DFT results

Crystal & Symmetry & Case & Method & Remark & Result \\
\hline
zero-bias MIM junction of FE Hf$_{0.5}$Zr$_{0.5}$O$_2$(111) (Pca2_1) with Ru(0001) on both sides & - & 6 cation planes thick, ordered alloy, hcp Ru strained to fit the film, abrupt single-domain model, polarization counted from cubic fluorite, with Mg in place of all the outermost cations and 1 O removed for each outermost cation at its top interface, polarized toward the top interface & PBEsol on r2SCAN+rVV10 geometries & the same calculation in HSE06 missed its lab check & electron barrier (interface that the polarization points away from) 1.46 eV; electron barrier (interface that the polarization points toward) 1.99 eV; hole barrier (interface that the polarization points away from) 2.48 eV; hole barrier (interface that the polarization points toward) 1.94 eV \\
clean amorphous InGaZnO$_4$ & - & C atom (bonded to 3 H and N; one of 10 alike) of intact adsorbed Ta(NMe2)5, surface concentration Γ = 0.86 nm⁻² & PBEsol ΔSCF on r2SCAN+rVV10 geometries & not checked against measurements; one small patch, and a learned potential made the glass; partly dissociated, with a bond stretched by over 18%; at best metastable, as a reacted form is lower; a bond of the surface opens & core-level C 1s binding-energy shift (relative to C bonded to 3 H and N in gaseous Ta(NMe2)5) 0.48 eV \\
Sb-doped ZnTe (F-43m, 5.6×10²⁰ cm⁻³, 3.12% of Te sites substituted) & - & periodic dopant array, charge state q = 0, cell fixed to the undoped r2SCAN+rVV10 lattice, no SOC & TASK on r2SCAN geometries & not checked against measurements & Fermi level below the valence band edge (undoped host with as many holes in rigid bands) 0.164 eV; density of states at the Fermi level (undoped host with as many holes in rigid bands) 5.1e+21 per eV per cm³ \\
BiSbTe$_3$ & P2/m, #10 & Zn dopant on a Sb site (ZnSb), chemically ordered alloy & DFT-HSE06 & this method missed its lab check & highest stable charge 0.00 e; lowest stable charge -1 e \\
a-In–Ga–Zn–O with cation ratio In:Ga:Zn = 2:1:1 & - & In atom (bonded to 6 O; 3.82 Å from the defect) at interstitial H (charge -1; as a hydroxyl; nearest metals Ga at 2.2 Å, Zn at 2.3 Å, In at 2.4 Å, In at 3.0 Å and In at 3.0 Å) & DFT-r2SCAN & not checked against measurements; a learned potential made the glass; it may ionize in a larger cell; metals trap two of the electrons, and in HSE06 such forms are almost never as stable as charge +1; without the cell's charged background, about 0.2 eV higher per unit of positive charge; with the core hole its sign may differ & initial-state In 1s binding-energy shift (relative to its element's mean in the defect-free film) -0.43 eV; initial-state In 1s binding-energy shift (relative to the same atom without the defect) -0.02 eV \\
ferroelectric o-phase (Pca21) Hf$_{0.5}$Zr$_{0.5}$O$_2$ (001) layer between two grounded Ta-terminated TaN (111) contacts & - & 8 cation planes thick, ordered alloy, rock-salt TaN strained to fit the film, abrupt single-domain model, polarization counted from cubic fluorite, with 1/2 O removed and 1/2 N added for each outermost cation at its top interface, polarized away from the top interface & r2SCAN+rVV10 & not checked against measurements; an electrode reconstructed & out-of-plane zero-field polarization of the structure in the film's middle (counted from cubic fluorite) 59.1 μC/cm²; electric displacement field in the film's middle 60.4 μC/cm²; out-of-plane strain in the film's middle (relative to the bulk at the same in-plane lattice) -0.3 % \\
Al$_4$Sb$_3$As & P$\bar{4}$3m, #215 & Mg dopant on an Al site (MgAl), chemically ordered alloy & DD-RSH-CAM & this method missed its lab check & highest stable charge 0.00 e; lowest stable charge -1 e \\
wurtzite ZnO with Be on 25% of the cation sites & - & (0001) film at +2% biaxial strain, one quasi-random Zn36Be12O48 cell, uniform polarization reversal through the layered hexagonal structure & DFT-r2SCAN & not checked against measurements & switching barrier 175.8 meV per formula unit; energy of the reversed state relative to the start, with the dopants left in place -2.8 meV per formula unit; spontaneous polarization (half the charge switched along c) 84.3 μC/cm² \\
gas-phase reaction HfCl3(OSiH3) → HfCl2(OSiH3) + Cl & - & - & a collision-limit estimate on ωB97M(2)//PBE0-D3(BJ) & not checked against measurements & log10 of an upper bound on the high-pressure rate constant in s⁻¹ (200 °C) -38.6; log10 of an upper bound on the high-pressure rate constant in s⁻¹ (300 °C) -28.8; log10 of an upper bound on the high-pressure rate constant in s⁻¹ (400 °C) -22.0 \\
amorphous In-Zn oxide (In:Zn = 1:5) & - & In atom (bonded to 5 O; 3.51 Å from the defect) at an O vacancy (charge +2; the missing O was bonded to 2 In and 2 Zn; nearest metals In at 2.4 Å, In at 2.5 Å, Zn at 2.6 Å, Zn at 2.6 Å and Zn at 3.4 Å) & LAK on r2SCAN geometries & such values missed their lab check, which had only other elements; a learned potential made the glass & quadrupole coupling C_Q of ¹¹⁵In 244 MHz \\
a shorted capacitor of polar (Pca21) ZrO2 (001) between Ti-ended TiB2(0001) electrodes & - & 8 cation planes thick, AlB2-type TiB2 strained to fit the film, abrupt single-domain model, polarization counted from cubic fluorite & LDA on r2SCAN+rVV10 geometries & the same calculation in HSE06 missed its lab check; the film became distorted at an interface & electron barrier (interface that the polarization points away from) 0.63 eV; electron barrier (interface that the polarization points toward) 0.32 eV; hole barrier (interface that the polarization points away from) 3.17 eV; hole barrier (interface that the polarization points toward) 3.48 eV \\
protonolysis reaction InF$_2$I(g) + HI(g) → InFI$_2$(g) + HF(g) & - & - & ωB97X-D3(BJ) & - & In-F distance (reacting bond in the first reactant) 1.93 Å; In-F Mayer bond order (reacting bond in the first reactant) 0.88; Hirshfeld charge on the In in the first reactant 0.76 e; H-I distance (reacting bond in the second reactant) 1.61 Å; H-I Mayer bond order (reacting bond in the second reactant) 0.99 \\
CHOH adsorbate on Mo(110) precovered with acetylacetonate (acac) at an areal density of 2.3 nm⁻² & - & 1.75 nm² cell, acac: acetylacetonate & optB88-vdW//rev-vdW-DF2 & the same calculation in rev-vdW-DF2 missed its lab check on clean surfaces; an adsorbed state may be short-lived; the layer has a lower arrangement that the search missed; the clean surface's cell may differ in width & change in adsorption energy from the clean surface (positive if weaker) 0.05 eV \\
alpha-aluminum(III) oxide & R$\bar{3}$c, #167 & Mg-Ga pair (MgAl–GaAl), in the q = -1 charge state & DFT-r2SCAN & - & Bader charge of Al (one atom 2.8 Å from the defect's centre) 2.52 e; Bader charge of O (mean over 2 atoms 3.0 Å from the defect's centre) -1.65 e; Bader charge of O (one atom 3.2 Å from the defect's centre, the lower in value of 2 sorts there) -1.66 e; Bader charge of O (one atom 3.2 Å from the defect's centre, the higher in value of 2 sorts there) -1.58 e; Bader charge of Al (mean over 2 atoms 3.6 Å from the defect's centre) 2.52 e \\
CoCp(CO)2 adsorbed on bare β-Ga2O3(010) & - & molecularly adsorbed at 0.73 per nm² & HSE06-D3//r2SCAN+rVV10 & not checked against measurements; the surface is metastable, as it has a lower form; a bond of the surface opens & adsorption energy (negative if bound) -2.69 eV \\
gaseous W(SiCl2CH3)(CH3)5 & - & - & ωB97X-D3(BJ) & - & dipole moment 3.35 D \\
single S atom inserted into amorphous Ti$_{42}$Si$_8$N$_{50}$ & - & averaged over supercells, half-occupancy condition for the most stable site with an ideal triplet S$_2$ gas & DFT-r2SCAN & not checked against measurements; the glass itself settled at a site, which makes this unsure; a most stable site has a host atom moved to another place, and a lower one may have been missed; a cell of the glass isn't fully settled; a site's energy may be too low, if the glass itself settled; a learned potential made the glass & log10 of the gas pressure in bar (25 °C) -83.5; log10 of the gas pressure in bar (100 °C) -64.8; log10 of the gas pressure in bar (400 °C) -31.6 \\
hydroxylated (0001) slab of wurtzite ZnO (bridging OH: 5.6 nm⁻²) & - & I atom (bonded to Si; accepting an H bond from O) of intact adsorbed SiH2I2, surface concentration Γ = 0.92 nm⁻² & PBEsol ΔSCF on r2SCAN+rVV10 geometries & its lab check passed, but had no case like this; the slab has an unscreened polarization field; the slab's own field lowers the top's lines by roughly 0.2 eV against the substrate's; at best metastable, as a reacted form is lower; a bond of the surface opens & core-level I 3d5/2 binding energy (from the vacuum level of the adsorbate-free surface, calibrated to one measured line) 621.92 eV \\
cubic lanthanum sesquioxide & Ia$\bar{3}$, #206 & Pt in an interstitial position ($\mathrm{Pt_{i}}$) & DFT-r2SCAN & - & distance from the Pt atom to its nearest neighbour, O (charge +4) 2.08 Å; distance from the Pt atom to its nearest neighbour, O (charge +2) 2.09 Å; distance from the Pt atom to its nearest neighbour, O (charge 0) 2.01 Å \\
a-In–Ga–Zn–O with cation ratio In:Ga:Zn = 2:1:3 & - & Zn atom (neighbours O at 1.97, 2.02 and 2.04 Å; H at 1.70 Å; nearest metal Zn at 2.99 Å; 1.7 Å from the defect) at two interstitial H from a split H2 (charge 0; as one H on metal and a hydroxyl; the metals nearest to either H are Zn at 1.7 Å, Zn at 1.8 Å, Zn at 2.2 Å, In at 2.6 Å and In at 2.8 Å) & r2SCAN ΔSCF & not checked against measurements; a learned potential made the glass & core-level Zn 2p binding-energy shift (relative to its element's mean in the defect-free film) 0.17 eV \\
clean Cu(111) surface & - & surface Cu atom (bonded to 9 Cu, and to B of the adsorbate; level with the adsorbate-free surface's top heavy atom; one of 2 alike) beside the adsorbed product of the step B2H6 → H* + B2H5* (B2H6 dissociates at its B-H bond), surface concentration Γ = 1.14 nm⁻² & PBEsol ΔSCF on r2SCAN+rVV10 geometries & its lab check passed, but had no case like this; the product may have lower forms & core-level Cu 2p3/2 binding energy (from the Fermi level, calibrated to one measured line) 932.82 eV; core-level Cu 2p3/2 binding-energy shift (relative to the substrate's own line) 0.01 eV \\
S monomer on Al(100) & - & - & r2SCAN+rVV10 & this method missed its lab check on barriers & hopping diffusion barrier in the easiest direction 0.167 eV \\
HCOOH* → HCOO* + H* on Ru(0001) at a MeCp precoverage of 1.9 nm⁻² & - & surface cell area 1.59 nm² & RPBE//rev-vdW-DF2 & - & activation barrier from the adsorbed reactant 0.19 eV; reverse activation barrier from the separately adsorbed products 1.24 eV \\
amorphous Ga-Zn oxide (Ga:Zn = 2:1) & - & O atom (bonded to 3 Ga; 3.37 Å from the defect) at interstitial H (charge -1; as a hydroxyl; nearest metals Ga at 2.4 Å, Zn at 2.7 Å, Ga at 2.7 Å, Ga at 3.0 Å and Zn at 3.1 Å) & DFT-r2SCAN & not checked against measurements; a learned potential made the glass; metals trap two of the electrons; without the cell's charged background, about 0.2 eV higher per unit of positive charge; with the core hole its sign may differ & initial-state O 1s binding-energy shift (relative to its element's mean in the defect-free film) 0.59 eV; initial-state O 1s binding-energy shift (relative to the same atom without the defect) -0.03 eV \\
otherwise H-terminated Si(111) & - & band of the symmetric Ge-H stretch of GeH3 bonded to Si (2 modes per cell) at the reacting site after the step Ge2H6(g) → GeH3* + GeH3* (at two neighbouring top atoms (bare Si and bare Si)), cell area 1.2 nm² & r2SCAN+rVV10 & the product may have lower forms & mean length of the stretching bonds 1.530 Å; Cartesian force constant between the bond's two atoms (along the bond) 15.6 eV/Å² \\
Pt(111)/Pca2_1-Hf$_{0.5}$Zr$_{0.5}$O$_2$(111)/Pt(111) junction in short circuit & - & 6 cation planes thick, ordered alloy, fcc Pt strained to fit the film, abrupt single-domain model, polarization counted from cubic fluorite, with W in place of all the outermost cations and 1 O added for each outermost cation at its top interface, polarized toward the top interface & PBEsol with a finer k-mesh on r2SCAN+rVV10 geometries & the same calculation in HSE06 missed its lab check; an electrode reconstructed; the film became distorted at an interface & electron barrier (interface that the polarization points away from) 2.04 eV; electron barrier (interface that the polarization points toward) 1.64 eV; hole barrier (interface that the polarization points away from) 2.06 eV; hole barrier (interface that the polarization points toward) 2.45 eV \\
bare bixbyite Y2O3(111) & - & reaction YCl3(N2H4)2* + 3 H* (on O) → Y vacancy holding 3 H + YCl3(N2H4)2(g) at a top Y atom (originally bonded to 5 O), 1.94 nm² cell & rev-vdW-DF2//r2SCAN+rVV10 & not checked against measurements; a state may be metastable & desorption energy of the etch product 5.66 eV \\
amorphous ternary oxide containing indium and gallium in a mole ratio of 1 to 5 & - & O atom (bonded to 1 In and 2 Ga at 1.85 to 2.08 Å), defect-free, melt-quenched sample 6 & DFT-r2SCAN & such values missed their lab check; a learned potential made the glass & quadrupole coupling C_Q of ¹⁷O 5.46 MHz; field-gradient asymmetry η 0.06 \\
one Hf atom on a free-standing trigonal-prismatic (1H) MoTe$_2$ monolayer lacking one Te atom in the upper face and the Te atom directly beneath it & - & - & rev-vdW-DF2 on r2SCAN+rVV10 geometries & the same calculation in r2SCAN+rVV10 missed its lab check; at its deepest site the atom has taken the place of one Mo, which it pushed off & binding energy (at its deepest site, against the free atom, positive if bound) 6.02 eV; energy relative to an adatom on the pristine sheet (at its deepest site) -4.17 eV \\
cubic diamond (carbon) & - & B-Al pair (BC–AlC), charge -1, spin 1/2, about C3v symmetry, nucleus: C with 4 C at 1.53 to 1.55 Å, 2.57 Å from the atom with the most spin, mean of 6 alike & DFT-HSE06 & - & isotropic ¹³C hyperfine coupling a 3.76 MHz; axial ¹³C hyperfine coupling b (A∥ = a + 2b) 1.01 MHz; net spin on the atom (in its Voronoi cell) 0.005 electrons; net s spin on the atom (in its PAW sphere) 0.001 electrons; net p spin on the atom (in its PAW sphere) 0.004 electrons \\
clean ZrN(100) & - & ordered monolayer of the carboxylic acid C5H10O2 (R-COOH → RCOO* + ½ H2, R = butyl), Γ = 3.18 molecules nm⁻², 1/cell & r2SCAN+rVV10 on rev-vdW-DF2 geometries & not checked against measurements & reaction energy per molecule (from the uncoated surface and the gas, negative if favourable) -3.58 eV; work function of the uncoated surface 2.28 eV \\
Ta$_5$N$_6$ & P6$_3$/mcm, #193 & interstitial Zn ($\mathrm{Zn_{i}}$) diffusion & DFT-r2SCAN & not checked against measurements; the ideal crystal is unstable in this method; a lower path may be missing; may be a little too low, as the path may rely on the cell's periodic images & migration barrier (within the (001) plane) 3.78 eV; upper bound on the migration barrier (in all three dimensions) 8.22 eV; solution energy at the highest saddle (against bulk Zn) 6.22 eV \\